Formula & Space group & System & Method & Remark & Result \\
\hline
c-boron nitride & - & Be–H complex (Be(B)–H(i)), charge 0, Cs symmetry, local vibrational mode: the 2nd highest of 2, a bend or wag of H across its bond to N & HSE06 at r²SCAN's lattice & - & harmonic wavenumber 1721 cm-1 \\
Ge(100)-(2×1):H with one H bonded to each Ge of every dimer & - & band of the symmetric C-H stretch of CH3 bonded to N (the lower in wavenumber of 2 such; 2 modes per cell) at the reacting site after the step Ge-H* + Hf(NEtMe)4 → Ge-Hf(NEtMe)3* + HNEtMe, 1.3 nm² cell & r²SCAN+rVV10 & the product may have lower forms & harmonic wavenumber (as seen by a field normal to the surface) 2902 cm-1; harmonic wavenumber (as seen by a field parallel to the surface) 2907 cm-1 \\
wurtzite aluminium nitride & P6_3mc, No. 186 & B–vacancy complex (BAl–VN), charge +2, Cs symmetry, local vibrational mode: the highest of 2 & RPBE at r²SCAN's lattice & - & harmonic wavenumber 975 cm-1 \\
(0001)-oriented β-Si3N4 with 6.0 NH2 and 6.0 NH surface species per nm² & - & band of the bend of NH bonded to two Si (the higher in wavenumber of 2 such; 3 modes per cell) at the reacting site before the step N-H* + HfI4 → N-HfI3* + HI, 1.5 nm² cell & r²SCAN+rVV10 & such values missed their lab check in r2SCAN+rVV10 & harmonic wavenumber (intensity-weighted mean) 1219 cm-1; harmonic wavenumber with D in place of H 1050 cm-1 \\
hydroxyl-terminated α-Al2O3(0001) (15.3 μ-OH/nm²) & - & band of the bend of OH bonded to two Al (the 3rd highest in wavenumber of 4 such; 2 modes per cell) at the reacting site before the step Ru(chd)(CO)3 → Ru(chd)(CO)2* + CO (chd = 1,3-cyclohexadiene), 1.4 nm² cell & PBEsol & such values missed their lab check in r2SCAN+rVV10; less sure, as it couples to atoms that were held & harmonic wavenumber (intensity-weighted mean) 781 cm-1 \\
alpha-quartz silicon dioxide & - & Mg–S complex (MgSi–SO), charge +2, C1 symmetry, local vibrational mode: the only one, mainly a stretch of O-S, in a phonon gap & PBEsol at r²SCAN's lattice & its lab check passed, but had no case like this; may lie within the host's longitudinal optical band & harmonic wavenumber 877 cm-1 \\
amorphous InGaZnO4 surface carrying 6.9 × 10¹⁴ OH/cm² & - & gain peak (mostly the O-H stretch of OH bonded to Al) in the infrared difference spectrum (after less before, reacting groups only, field normal to the surface, 20 cm-1 line width) of the step O-AlMe(OiPr)* + H2O → O-Al(OH)(OiPr)* + CH4 (earlier: AlMe2(OiPr) monomer binds at O-H and loses Me as CH4), 1.2 nm² cell & r²SCAN+rVV10 & such values missed their lab check in r2SCAN+rVV10; one small patch, and a learned potential made the glass; the product may have lower forms & harmonic wavenumber 3910 cm-1 \\
otherwise H-saturated Si(110) surface & - & band of the Ge-P stretch of PH2 bonded to Ge (one mode per cell) at the reacting site after the step PH3(g) → PH2* + H* (at two bonded surface atoms (bare Ge and bare Ge)), 1.3 nm² cell & PBEsol & the product may have lower forms & harmonic wavenumber 334 cm-1 \\
hexagonal gallium(III) nitride & - & P–F complex (P(N)–F(i)), charge +1, Cs symmetry, local vibrational mode: the highest of 4, shared by the defect's F and P & PBEsol at r²SCAN's lattice & may lie within the host's longitudinal optical band & harmonic wavenumber 741 cm-1 \\
pristine Rh(111) slab & - & band of the Al-Cl stretch of Cl bonded to Al and Rh (one mode per cell) at the reacting site after the step AlCl3 → AlCl2* + Cl*, 1.0 nm² cell & r²SCAN+rVV10 & such values missed their lab check in r2SCAN+rVV10; the product may have lower forms & harmonic wavenumber 379 cm-1 \\
hafnium zirconate (HfZrO4) & Pc, No. 7 & O–O complex (O(i)–O(i)), polar orthorhombic phase, Hf and Zr in alternate (001) planes, charge 0, at a 3-fold site of O, C1 symmetry, local vibrational mode: the 2nd highest of 2, mainly a stretch of O-O & r²SCAN & its lab check passed, but had no case like this; the structure may be metastable in r2SCAN & harmonic wavenumber 932 cm-1; harmonic wavenumber (¹⁸O in place of ¹⁶O at both of the defect's O) 911 cm-1; harmonic wavenumber (¹⁸O in place of ¹⁶O at an O 1.46 Å from the defect's O) 904 cm-1 \\
2H-molybdenum(IV) sulfide & P6_3/mmc, No. 194 & Cl–H complex (Cl(S)–H(i)), 2H polytype, at the measured lattice, charge -1, Cs symmetry, local vibrational mode: the 3rd highest of 4 & r²SCAN & - & harmonic wavenumber 808 cm-1; harmonic wavenumber (72-site cell, one k-point) 811 cm-1; harmonic wavenumber (D in place of the defect's H) 580 cm-1 \\